Computed values

r²SCAN run on ScRu2Sn2 in #59 finished: real part ε1 of the complex permittivity for 633 nm light = 0.69, imaginary part of the dielectric constant at a wavelength of 633 nm = 17
r²SCAN run on Ho2Pt in #62 finished: real part ε1 of the complex permittivity for 633 nm light = 2.7, imaginary part of the dielectric constant at a wavelength of 633 nm = 18